Calculated properties

formula	space group	theory	remark	formation energy [eV/atom]
CdIrSn<sub>2</sub>	Cmcm	r²SCAN	-	-0.2
Ag<sub>3</sub>Cu	R-3m	r²SCAN+D3(BJ)-ATM	-	0.1
ordered Mg<sub>0.4</sub>Cd<sub>0.2</sub>Zn<sub>0.4</sub>Se	R3m	SevenNet-0 (machine-learned potential)	-	-0.9
TiVNi2Si2Ge2	Fmmm	N12	doubtful: it includes the strain energy of another functional's geometry	-0.5
TiTaMoRh	F-43m	optB86b-vdW	doubtful: it includes the strain energy of another functional's geometry	-0.5
ordered NaInAs<sub>0.25</sub>P<sub>0.75</sub>	P1	LDA	doubtful: it includes the strain energy of another functional's geometry	-0.3
HfNb<sub>3</sub>C<sub>2</sub>N<sub>2</sub>	Cm	GGA-PBEsol	-	-1.0
VAgAl<sub>2</sub>	P4/mmm	WC	doubtful: it includes the strain energy of another functional's geometry	-0.2